Calculated properties

## monoclinic IGZO in P2/m, V_Zn, Ga and Zn ordered in rows, charge -2, atom: Zn with 5 O at 1.96 to 2.12 Å, 3.1 Å from the defect
HSE06 ΔSCF on r2SCAN geometries results
remark: such values missed their lab check, which had only other elements
core-level Zn 2p binding-energy shift (relative to the perfect crystal): -0.88 eV